Calculated properties

We ran DFT-PBE on Na2TaNbO6 [R3] (-0.5% uniaxial strain along [0001]) and found that its average strain perpendicular to the loading direction is 0.116 %.
When NiCu3 [C2/m] (+1.5% biaxial strain in the (001) plane) is calculated with EAM (force field), the energy relative to the unstrained structure is 2.878 meV per atom and the half-trace of the in-plane stress tensor (compression negative) is 2.536 GPa.
When filled skutterudite LaFe4P12 (-1.6% uniaxial strain along [111]) is calculated with PW91, the near-Fermi-level density of states (DOS, window half-width ≈ 0.4 eV) is 0.305 states/eV per atom.
When Sn5Ge3O8 [Cm] is calculated with DFT (LDA) (remark: doubtful: the cell's symmetry or starting geometry may have kept it from a lower structure), the effective mass of electrons is 0.38 m0.